compound & space group & functional & result & observed \\
\hline
hexagonal diamond silicon & - & GW (G₀W₀@r2SCAN) & computed minimum vertical gap between the valence and conduction bands 1.87 eV; QP renormalization factor Z_VBM 0.77; spectral weight of the quasiparticle peak at the CBM 0.79 & Si (phase not stated): smallest direct gap = 3.4 eV (4.2 K, at Γ point) \\
hexagonal Rh6NbZr & P63/mmc & r2SCAN & occupation n_4d per Zr atom 2.9; centroid of the occupied Zr 4d PDOS (E_F = 0) -3.03 eV; occupation n_4d per Nb atom 4.0; centroid of the occupied Nb 4d PDOS (E_F = 0) -2.77 eV; occupation n_4d per Rh atom 8.2; centroid of the occupied Rh 4d PDOS (E_F = 0) -2.81 eV & - \\
trigonal CoWP8 & P-31c & r2SCAN & bare Drude plasma energy 2.64 eV; minimum unscreened ħω_p over polarizations 2.25 eV; solar absorptance of an opaque sample 53 %; light transmittance τ_v of a 10 nm layer 21 %; hyperbolic spectral bandwidth Δ(ħω) 0.00 eV; average interband dielectric loss factor ε″ over the 800–2500 nm band 13 & - \\
V3O7 & C2/c & r2SCAN+U & valence-band effective DOS at 300 K 7.9e+20 cm^-3; spacing between the uppermost valence band and the next one of like spin 0.00 eV; energy spacing ΔE between the α- and β-spin valence-band tops 1.20 eV & - \\
trigonal Zr2Y3N4 & P-3m1 & r2SCAN+rVV10 & ρλ product along the least favorable axis 84.9 ×10⁻¹⁶ Ω m² & - \\
trigonal Zn2YbAs2 & P-3m1 & r2SCAN & Yb 5d projected DOS at the Fermi level (states/eV per Yb atom) 0.049; Yb 4f projected DOS at the Fermi level (states/eV per Yb atom) 0.52; Zn 3d projected DOS at the Fermi level (states/eV per Zn atom) 0.002; As 4s projected DOS at the Fermi level (states/eV per As atom) 0.002; As 4p projected DOS at the Fermi level (states/eV per As atom) 0.034 & - \\
Ca3Au7Sn3 & P63/m & r2SCAN & average QTAIM atomic volume of Ca 13.3 Å^3; average QTAIM atomic volume of Au 24.8 Å^3; average QTAIM atomic volume of Sn 23.2 Å^3 & - \\
hexagonal GaZn2Ni & P63/mmc & r2SCAN & bare Drude plasma energy 6.49 eV; minimum unscreened ħω_p over polarizations 4.90 eV; lowest volume plasmon energy E_p 14.30 eV; solar absorptance of an opaque sample 39 %; light transmittance τ_v of a 10 nm layer 18 %; hyperbolic spectral bandwidth Δ(ħω) 0.15 eV & - \\
C24H28B2CaN16O2 & P-1 & r2SCAN+rVV10 shifted to the HSE06 gap & refractive index n at 40° from [010] (λ = 589 nm) 1.68; RI at 589 nm (vibration direction 50° from a) 1.69; refractive index at 35° from [001] at a wavelength of 589 nm 1.73 & - \\
hexagonal InHf4C2P & P-6m2 & r2SCAN & Hf–C nearest-neighbor distance 2.28 Å; Hf–P nearest-neighbor distance 2.63 Å; Hf–In nearest-neighbor distance 3.12 Å & - \\
hexagonal ZnFeMn4N2 & P-6m2 & r2SCAN & Fe-site V_zz -7.02 ×10²¹ V/m²; Fe quadrupolar asymmetry parameter η_Q 0.56; Zn-site V_zz -5.51 ×10²¹ V/m²; Zn quadrupolar asymmetry parameter η_Q 0.12; Zn NQCC (absolute value) 16.3 MHz; position of the highest-frequency peak in the zinc NQR spectrum 4.86 MHz & - \\
rhombohedral PaKSb2 & R-3m & r2SCAN+rVV10 shifted to the HSE06 gap & static index of refraction (electronic only) 3.36; ε_∞ 11.3; refractive index at 589 nm 3.04; long-wavelength birefringence 0.868; birefringence at a wavelength of 589 nm 0.219; threshold energy for direct absorption of 1 per micrometer 1.61 eV & - \\